Computed values

At the HSE level, MgCd4Te5 [No. 119] (-1% biaxial strain in the (001) plane) shows a softest optical mode frequency at q = 0 (negative if unstable) of 30.22 cm⁻¹.
According to MACE-MPA-0 (machine-learned potential), TaMoVCrC2 [No. 99] has a softest optical mode frequency at q = 0 (negative if unstable) of 121.1 cm⁻¹.